{"compound": "Sc4Ga4O11", "space_group": "P1", "method": "r2SCAN", "maximum directional lattice thermal conductivity at 300 K from the Boltzmann transport equation with r2SCAN [W/(m·K)]": 3.10}
{"compound": "CdGeO3 ilmenite", "space_group": "R-3", "method": "r2SCAN", "maximum directional lattice thermal conductivity at 300 K from the Boltzmann transport equation with r2SCAN [W/(m·K)]": 9.62}
{"compound": "RuSi4P4", "space_group": "P1", "method": "r2SCAN", "maximum directional lattice thermal conductivity at 300 K from the Boltzmann transport equation with r2SCAN [W/(m·K)]": 43.59}
{"compound": "α-SrSiO3", "space_group": "C2/c", "method": "r2SCAN", "maximum directional lattice thermal conductivity at 300 K from the Boltzmann transport equation with r2SCAN [W/(m·K)]": 3.69}
{"compound": "Li2Ca2Si5O13", "space_group": "P-1", "method": "r2SCAN", "maximum directional lattice thermal conductivity at 300 K from the Boltzmann transport equation with r2SCAN [W/(m·K)]": 2.48}
{"compound": "LiVO3", "space_group": "P21/c", "method": "r2SCAN", "maximum directional lattice thermal conductivity at 300 K from the Boltzmann transport equation with r2SCAN [W/(m·K)]": 2.31}
{"compound": "Zn3In2Te6", "space_group": "R3", "method": "r²SCAN+rVV10", "maximum directional lattice thermal conductivity at 300 K from the Boltzmann transport equation with r2SCAN [W/(m·K)]": 3.39}
{"compound": "Ra5Nb4O15", "space_group": "P-3m1", "method": "r2SCAN", "maximum directional lattice thermal conductivity at 300 K from the Boltzmann transport equation with r2SCAN [W/(m·K)]": 1.63}
{"compound": "CaSn4Te5", "space_group": "R-3m", "system": "temperature: 300", "method": "r²SCAN+rVV10", "maximum directional lattice thermal conductivity at 300 K from the Boltzmann transport equation with r2SCAN [W/(m·K)]": 1.12, "lattice contribution to the thermal conductivity at 300 K (directional average, single isotope per element, r2SCAN + BTE) [W/(m·K)]": 1.07, "proportion of heat-carrying phonon scattering due to four-phonon interactions in an r2SCAN BTE calculation at 300 K [%]": 24.4, "κ-weighted median phonon MFP (r2SCAN, BTE, 300 K) [nm]": 3.4, "aa component of the lattice thermal conductivity tensor at 300 K (BTE with r2SCAN force constants) [W/(m·K)]": 1.12, "b-axis lattice thermal conductivity at 300 K from the Boltzmann transport equation with r2SCAN [W/(m·K)]": 1.12}
{"compound": "stannite Cu2HgSiTe4", "space_group": "I-42m", "method": "r²SCAN+rVV10", "maximum directional lattice thermal conductivity at 300 K from the Boltzmann transport equation with r2SCAN [W/(m·K)]": 2.81}
{"compound": "HfGeTe3", "space_group": "Pnma", "method": "r²SCAN+rVV10", "maximum directional lattice thermal conductivity at 300 K from the Boltzmann transport equation with r2SCAN [W/(m·K)]": 3.58}
{"compound": "NaCaAsO4", "space_group": "Pnma", "method": "r2SCAN", "maximum directional lattice thermal conductivity at 300 K from the Boltzmann transport equation with r2SCAN [W/(m·K)]": 4.17}
{"compound": "ordered ZnSe0.5S0.5", "space_group": "P-4m2", "method": "r2SCAN", "maximum directional lattice thermal conductivity at 300 K from the Boltzmann transport equation with r2SCAN [W/(m·K)]": 19.87}
{"compound": "Ag2MgGeTe4", "space_group": "I-42m", "method": "r2SCAN", "maximum directional lattice thermal conductivity at 300 K from the Boltzmann transport equation with r2SCAN [W/(m·K)]": 1.23}
{"compound": "Cd2Zn2Te3Se", "space_group": "C2", "method": "r²SCAN+rVV10", "maximum directional lattice thermal conductivity at 300 K from the Boltzmann transport equation with r2SCAN [W/(m·K)]": 4.76}
{"compound": "GeSe2", "space_group": "Fdd2", "method": "r²SCAN+rVV10", "maximum directional lattice thermal conductivity at 300 K from the Boltzmann transport equation with r2SCAN [W/(m·K)]": 0.59}
{"compound": "TmGaO3", "space_group": "P63cm", "method": "r2SCAN", "maximum directional lattice thermal conductivity at 300 K from the Boltzmann transport equation with r2SCAN [W/(m·K)]": 17.66, "r2SCAN isotope effect P = (κ_pure − κ_nat)/κ_nat on the lattice thermal conductivity at 300 K [%]": 0.72}
{"compound": "NaSb", "space_group": "P21/c", "method": "r2SCAN", "maximum directional lattice thermal conductivity at 300 K from the Boltzmann transport equation with r2SCAN [W/(m·K)]": 1.05}
{"compound": "BaZnO2", "space_group": "P3121", "method": "r2SCAN", "maximum directional lattice thermal conductivity at 300 K from the Boltzmann transport equation with r2SCAN [W/(m·K)]": 3.13}
{"compound": "CuIn5Te8", "space_group": "P-42m", "method": "r²SCAN+rVV10", "maximum directional lattice thermal conductivity at 300 K from the Boltzmann transport equation with r2SCAN [W/(m·K)]": 2.46}
{"compound": "ScInS3", "space_group": "Cmc21", "method": "r²SCAN+rVV10", "maximum directional lattice thermal conductivity at 300 K from the Boltzmann transport equation with r2SCAN [W/(m·K)]": 8.15}
{"compound": "YCu2ScTe4", "space_group": "P3m1", "system": "temperature: 300", "method": "r²SCAN+rVV10", "maximum directional lattice thermal conductivity at 300 K from the Boltzmann transport equation with r2SCAN [W/(m·K)]": 3.78, "lattice contribution to the thermal conductivity at 300 K (directional average, single isotope per element, r2SCAN + BTE) [W/(m·K)]": 3.42, "proportion of heat-carrying phonon scattering due to four-phonon interactions in an r2SCAN BTE calculation at 300 K [%]": 13.0, "κ-weighted median phonon MFP (r2SCAN, BTE, 300 K) [nm]": 49.6, "aa component of the lattice thermal conductivity tensor at 300 K (BTE with r2SCAN force constants) [W/(m·K)]": 3.78, "b-axis lattice thermal conductivity at 300 K from the Boltzmann transport equation with r2SCAN [W/(m·K)]": 3.78}
{"compound": "GaSiP", "space_group": "R3m", "method": "r2SCAN", "maximum directional lattice thermal conductivity at 300 K from the Boltzmann transport equation with r2SCAN [W/(m·K)]": 61.96}
{"compound": "B3 BeTe", "method": "r2SCAN", "maximum directional lattice thermal conductivity at 300 K from the Boltzmann transport equation with r2SCAN [W/(m·K)]": 77.55}